First-principles data

surface-bound SiI3N(C(CH3)(NCH(CH3)2))(CH(CH3)2) splitting into surface-bound iPr-amd and SiI3 on NiSi(010) with Ni/Si termination (axes b < a < c), iPr-amd: N,N'-diisopropylacetamidinate by harmonic transition-state theory on rev-vdW-DF2 (remark: this method missed its lab check on barriers; the surface itself rearranges; a lower, chelated state may have been missed; a lower path, on which other bonds change too, may exist; only an estimate, as no saddle converged; further bonds break past the saddle) -> log10 kf(200 °C) in s⁻¹ 6.2, log10 kf(300 °C) in s⁻¹ 7.2, log10 kf(400 °C) in s⁻¹ 7.9
prereaction complex for the ligand exchange TaH3Br2(g) + SiH4(g) → TaH4Br(g) + SiH3Br(g), singlet by PW6B95-D3(BJ)//ωB97X-D3(BJ) (remark: not checked against measurements) -> H − H(separated reactants) at 298 K -35.9 kJ mol⁻¹
amorphous In-Ga-Zn-O (In:Ga:Zn = 3:2:1), O atom (bonded to 1 In, 1 Ga and 1 Zn at 1.84 to 2.05 Å), defect-free, quenched sample 6 by HSE06 on r²SCAN geometries (remark: such values missed their lab check; a learned potential made the glass) -> ¹⁷O NMR quadrupolar coupling parameter C_Q 5.56 MHz
ferroelectric orthorhombic HfO2, Si_{Hf}-O_{i} associate, charge +1, spin 1/2, about C1 symmetry, nucleus: O with 1 O at 1.31 Å and 2 Hf at 2.25 to 2.26 Å, 1.31 Å from the atom with the most spin by DD-PBE0 on HSE06 geometries (remark: the electron may be partly the host's own) -> ¹⁷O Fermi contact term -22.8 MHz, ¹⁷O dipolar hyperfine coupling T (A∥ = a_iso + 2T) -53.7 MHz, CQ(¹⁷O) -15.3 MHz, atomic spin population (Voronoi partitioning) 0.292 electrons
isolated Os adatom on the bare InAs(110) surface by r²SCAN+rVV10 (remark: this method missed its lab check on metal adatoms; the adatom is metastable, as it's lower once it enters or rearranges the surface) -> atomic adsorption energy with respect to the isolated atom (negative means binding) -3.414 eV
dissociation of adsorbed HCHO into adsorbed HCO and H on Rh(111) at an EtCp precoverage of 1.9 nm⁻², 1.57 nm² cell by optB88-vdW//rev-vdW-DF2 (remark: the same calculation in rev-vdW-DF2 missed its lab check on clean surfaces' barriers; the clean surface's cell may differ in width) -> coverage-induced shift of the transition-state energy from its clean-surface value, both relative to the gas phase 0.04 eV
a single Bi adatom on Pd(100) by PBEsol (remark: the same calculation in r2SCAN+rVV10 missed its lab check on barriers) -> lowest hopping diffusion barrier 1.035 eV, energy barrier for the exchange mechanism with a surface atom 1.204 eV
SiO2-covered Si(111), O atom (bonded to 2 Si at 1.62 to 1.66 Å with an angle of 135°; 3.5 Å from the defect's centre; 0.5 Å into the amorphous SiO2 from the interface) at a Si dangling bond (backed by three Si, a centre of the Pb family) (charge -1; 0.7 Å into the Si from the interface) in a stack by r²SCAN ΔSCF on HSE06 geometries (remark: atoms' shifts narrowly missed their lab check; one small model of the interface) -> O 1s CLS vs. mean BE inside defect-free a-SiO2 -1.55 eV
homogeneous gas reaction in which TiF4 and SnCl4 swap ligands to yield TiClF3 and SnCl3F by transition-state theory with Eckart tunneling on ωB97M-V//ωB97X-D3(BJ) (remark: not checked against measurements) -> log10(k∞/cm³ molecule⁻¹ s⁻¹) at 100 °C -18.5, log10(k∞/cm³ molecule⁻¹ s⁻¹) at 200 °C -17.6, log10(k∞/cm³ molecule⁻¹ s⁻¹) at 300 °C -16.9, log10(k∞/cm³ molecule⁻¹ s⁻¹) at 400 °C -16.5
C-type Y2O3, N_{O}-N_{O} associate, charge +1, C2 symmetry, local vibrational mode: the only one, mainly a stretch of N-N by r²SCAN (remark: its lab check passed, but had no case like this) -> harmonic frequency 1062 1/cm, harmonic frequency with ¹⁵N substituted for ¹⁴N at both N atoms of the defect 1027 1/cm
NiSi2 (Fm-3m), Os on Si's site by optB86b-vdW on r²SCAN geometries (remark: not checked against measurements) -> heat of solution of osmium (references: bulk Os and bulk Si) 0.71 eV
amorphous In-Ga-Zn-O (In:Ga:Zn = 2:1:3), O atom (bonded to 1 In and 3 Zn; 2.60 Å from the defect) at two interstitial H from a split H2 (charge 0; as one H on metal and a hydroxyl; the metals nearest to either H are Zn at 1.7 Å, Zn at 1.8 Å, Zn at 2.2 Å, In at 2.6 Å and In at 2.8 Å) by LAK on r²SCAN geometries (remark: such values missed their lab check; a learned potential made the glass) -> ¹⁷O NMR quadrupolar coupling parameter C_Q -2.11 MHz
m-HfO2(001) with TiN(111) top and bottom electrodes, O atom (bonded to 2 Hf at 2.15 to 2.17 Å and 3 Ti at 2.15 to 2.42 Å; 3.1 Å from the defect's centre; 1.4 Å outside the electrode's outer plane) at interstitial N (1.4 Å outside the electrode's outer plane) in a stack by PBEsol ΔSCF on r²SCAN geometries (remark: atoms' shifts narrowly missed their lab check; one small model of the interface) -> O 1s core-level shift (CLS) referenced to the same atom in the defect-free cell 0.10 eV, O 1s chemical shift due to initial-state effects, relative to the same atom in the defect-free system 0.08 eV, final-state contribution to the O 1s core-level shift relative to the same atom without the defect 0.02 eV
amorphous indium-zinc oxide (1:1 In:Zn), O atom (bonded to 3 In and 1 Zn; 2.76 Å from the defect) at an O vacancy (charge +2; the missing O was bonded to 2 In and 2 Zn; nearest metals In at 2.2 Å, Zn at 2.3 Å, Zn at 2.5 Å, In at 2.7 Å and Zn at 2.9 Å) by r²SCAN (remark: such values missed their lab check; a learned potential made the glass; includes a lasting rearrangement of the glass) -> ¹⁷O NMR quadrupolar coupling parameter C_Q -4.02 MHz, ηQ 0.40
reaction TiF4(g) + 11/4 Si3H8(g) → TiSi2(s) + 1/2 SiF2(g) + 3 SiH3F(g) + H2(g) + 11/4 SiH4(g) by CCSD(T) with measured sublimation enthalpies and rev-vdW-DF2's formation energy of the solid -> enthalpy change of the reaction at 298 K -1.88 eV
amorphous In-Ga-Zn-O (In:Ga:Zn = 2:1:1), O atom (bonded to 1 In, 1 Ga and 1 Zn; 2.91 Å from the defect) at an O vacancy with one H 3.1 Å away (charge -1; as H on metal; the missing O was bonded to 1 Ga and 2 Zn; the metals nearest to the vacant site are Zn at 1.6 Å, Ga at 1.6 Å, Zn at 2.2 Å, Zn at 2.6 Å and In at 3.3 Å) by LAK on r²SCAN geometries (remark: such values missed their lab check; a learned potential made the glass; the structure isn't a minimum in HSE06; it may ionize in a larger cell; metals trap two of the electrons, and in HSE06 such forms are almost never as stable as charge +1) -> ¹⁷O NMR quadrupolar coupling parameter C_Q 4.08 MHz
BN (P6_3/mmc, No. 194), layered hexagonal structure, in tension along [2-1-10], other stresses relaxed by rev-vdW-DF2 (remark: past the first instability in r2SCAN+rVV10) -> true axial stress σt under 37.5% tensile strain 111.8 GPa
TiO2:Bi,H (rutile, 1 Bi_Ti + 1 H_i in 16 f.u.), lowest arrangement found, stress-free, space group P1 by r²SCAN+rVV10 (remark: not checked against measurements; the rutile cell can't hold a distortion that may lower it) -> mean distance between titanium and its coordinating neighbours 1.953 angstrom, smallest nearest-neighbor distance around Ti 1.842 angstrom, effective coordination number (ECN) of titanium 5.8, maximum displacement of titanium atoms from their ideal sites 0.22 angstrom, mean distance between bismuth and its coordinating neighbours 2.248 angstrom, smallest nearest-neighbor distance around Bi 2.230 angstrom
reaction TaCp2* + H* → Ta(Cp)* + CpH* on Si-terminated TaSi2(10-12) by RPBE//rev-vdW-DF2 (remark: the saddle is only one stage's, and another may be higher; the barrier may be far too high, as the path may not begin at the reactant's lowest pose; DFT didn't follow the whole path) -> barrier height from the separately adsorbed reactants 1.30 eV
polar o-HfO2 co-doped on the cation sublattice with Mg (6.25%) and Nb (12.5%), stress-free, one quasi-random Hf26Nb4Mg2O64 cell, uniform polarization reversal with the polar and spacer layers swapping roles by HSE06 on r²SCAN+rVV10 geometries (remark: not checked against measurements; may be too low, as this method's own top may lie elsewhere) -> switching barrier Eb 21.6 meV per formula unit
4H-SiC (P6_3mc, No. 186), sulfur at the carbon position complexed with vanadium at the silicon position, 4H polytype, charge 0, spin 3/2, on the quasi-cubic site of C and the quasi-cubic site of Si, about Cs symmetry, nucleus: C with 3 Si at 1.81 to 1.83 Å and 1 V at 2.02 Å, 2.02 Å from the atom with the most spin by DD-PBE0 on HSE06 geometries -> ¹³C Fermi contact term a -7.39 MHz, ¹³C anisotropic hyperfine parameter b (A∥ = a + 2b) -0.98 MHz, atomic spin population (Voronoi partitioning) 0.026 electrons
one adsorbed manganese atom at a step with a triangular microfacet (B type) on the (0001) surface of ruthenium by transition-state theory on RPBE with PBEsol's prefactor (remark: the same calculation in r2SCAN+rVV10 missed its lab check on barriers; the prefactor is assumed, and may be tenfold off) -> exchange rate per path for step descent at 25 °C 0.0022 s⁻¹, exchange rate per path for step descent at 100 °C 2.3 s⁻¹, exchange rate per path for step descent at 250 °C 6600 s⁻¹, exchange rate per path for step descent at 400 °C 540000 s⁻¹
gas-phase ion-pair formation e⁻ + Mg(iPr)2 → Mg(iPr)⁻ + iPr⁺ + e⁻ by PBE0-D3(BJ)//ωB97X-D3(BJ) (remark: not checked against measurements) -> minimum energy thermochemically required for the reaction at 0 K 8.39 eV
Ni2Si (Pnma), In migration by the interstitial mechanism, axes b < a < c by r²SCAN -> QTAIM (Bader) net atomic charge of In at the saddle point 0.48 e, In magnetic moment at the saddle point 0 Bohr magnetons, relaxation volume ΔV_rel at the transition state 32.7 Å³, nearest indium-nickel distance at the transition state 2.35 angstrom, nearest indium-silicon distance at the transition state 2.49 angstrom
monoclinic ZrO2 (P21/c), N on O's site next to Sr on Zr's site, charge +2, spin 1/2, on the O site with 3 Zr at a mean 2.09 Å, about C1 symmetry, nucleus: O with 1 N at 1.36 Å and 3 Zr at 2.26 to 2.42 Å, 1.36 Å from the atom with the most spin by HSE06 -> oxygen-17 hyperfine interaction tensor eigenvalue closest to zero 7.30 MHz, ¹⁷O HFC principal value Aii (second largest in magnitude) 9.71 MHz, ¹⁷O principal hyperfine coupling constant (largest in magnitude) -58.0 MHz, core-polarization contribution to the ¹⁷O isotropic hyperfine coupling constant 15.9 MHz
reaction Ir(Cp)* + O* → Ir(cyclo[CCHCHCHCH])* + OH* on Ir(211) by harmonic transition-state theory on rev-vdW-DF2 (remark: this method missed its lab check on barriers; an adsorbate's ring lies on the surface, and has nearly left its metal) -> lg(k_rev/s⁻¹) at 300 °C, site-normalised, unit coverages 4.4
the reaction Ni(tmeda)Cl2* + Al(CH3)3* → Ni(tmeda)Cl* + Al(CH3)3Cl* on Al-terminated NiAl(100), tmeda: tetramethylethylenediamine by harmonic transition-state theory on optB88-vdW//rev-vdW-DF2 (remark: the same calculation in rev-vdW-DF2 missed its lab check on barriers; a bond is so stretched that an adsorbate may be little more than its pieces; the barrier may be far too high, as the path may not begin at the reactant's lowest pose; only an estimate, as no saddle converged) -> lg(k_rev/s⁻¹) at 300 °C, site-normalised, unit coverages 10.5
a 5-atom Ta cluster on bare TaC(100), lowest form found, unreacted with the surface by PBEsol (remark: the same calculation in r2SCAN+rVV10 missed its lab check; the intact adatom is only metastable) -> energy gain per atom on clustering of isolated adatoms (positive if clustering is favourable) 1.79 eV, energy to remove one atom from the cluster as an isolated adatom 1.40 eV
N replacing O, plus added H, near the interface of an amorphous Al2O3 layer on amorphous InGa3Zn2O8, 0.2 Å into the amorphous InGa3Zn2O8 from interface 1 by HSE06 (remark: one site in one model; the passivant doesn't stay bonded at the defect; this method missed its lab check) -> Fermi contact coupling of 14N at the atom carrying the most spin, charge state +4 15.7 MHz
the reaction Ti(CH3)2Cp2(g) + 3/4 N2H4(g) → TiN(s) + 2 CpH(g) + 1/12 N2(g) + 2 CH3(g) + 1/3 NH3(g) by rev-vdW-DF2 (remark: this method missed its lab check, putting depositions too far uphill) -> reaction energy (electronic) 1.21 eV, Gibbs free energy of reaction at 200 °C and 1 bar partial pressure of each gas -1.16 eV, Gibbs free energy of reaction at 300 °C and 1 bar partial pressure of each gas -1.57 eV, Gibbs free energy of reaction at 400 °C and 1 bar partial pressure of each gas -1.98 eV
amorphous gallium-zinc oxide (2:1 Ga:Zn), O atom (bonded to 2 Ga and 1 Zn at 1.82 to 1.93 Å), defect-free, quenched sample 5 by r²SCAN (remark: such values missed their lab check; a learned potential made the glass) -> ¹⁷O NMR quadrupolar coupling parameter C_Q 5.22 MHz, ηQ 0.47
Pd2Si (P-62m, No. 189), unsupported 1.25-nm-thick nanosheet with (0001) faces, made, 7 atomic layers, both faces Pd/Si-terminated and cut 1.75 Å above the next Pd/Si layer, 300 K, current along [1-100] by r²SCAN (remark: not checked against measurements) -> ballistic conductance divided by width (Gb/W) 4.04 G₀/nm, ballistic conductance per unit cross-sectional area 0.251 ×10¹⁵ S/m², ballistic conductance per area normalized to the bulk value 0.717, ratio of electrical conductivity to that of the bulk for a common constant relaxation time 0.827